Computed values

triclinic N2S5O3 (P1), no spin; r²SCAN+D4; crystallographic density Dx: 2.04 g/cc
orthorhombic Na2CdO2 (Iba2); r²SCAN; crystallographic density Dx: 4.23 g/cc; formation energy with respect to competing phases: 48 meV per atom; atomization energy per atom: 3.08 eV/atom
hexagonal lead diiodide (P6_3/mmc); r²SCAN+rVV10; crystallographic density Dx: 6.11 g/cc; formation energy with respect to competing phases: 81 meV per atom; atomization energy per atom: 2.65 eV/atom [experiment: PbI2 (P-3m1): cohesive energy = 2.02 eV per atom (heats of formation); PbI2 (hexagonal, layered, P-3m1): density = 6.2 g/cm³]
Li4SiS4 (C2/c); r²SCAN; crystallographic density Dx: 1.99 g/cc; formation energy with respect to competing phases: 59 meV per atom; atomization energy per atom: 3.82 eV/atom [experiment: Li4SiS4 (orthorhombic, Pnma): density = 1.864 g/cm³ (calculated from X-ray cell)]
hexagonal MnHg2 (P6/mmm); GGA-PBE; crystallographic density Dx: 12.21 g/cc; formation energy with respect to competing phases: 376 meV per atom; atomization energy per atom: 1.04 eV/atom; total DOS at the Fermi energy: 0.65 per eV per atom
orthorhombic Rh2Te (Cmcm); GGA-PBE; crystallographic density Dx: 8.31 g/cc; formation energy with respect to competing phases: 29 meV per atom; atomization energy per atom: 4.81 eV/atom; total DOS at the Fermi energy: 0.65 per eV per atom
weissbergite (thallium antimony disulfide) (P-1); GGA-PBE; crystallographic density Dx: 5.50 g/cc; formation energy with respect to competing phases: -24 meV per atom; atomization energy per atom: 3.05 eV/atom [experiment: density = 5.79 g/cm³ (weissbergite)]
hexagonal germanium monoarsenide (P6_3/mmc); optB86b-vdW; crystallographic density Dx: 5.21 g/cc; total DOS at the Fermi energy: 0.11 per eV per atom [experiment: GeAs (tetragonal high-pressure phase (distorted NaCl), quenched, I4mm): density = 6.1 g/cm³ (X-ray density)]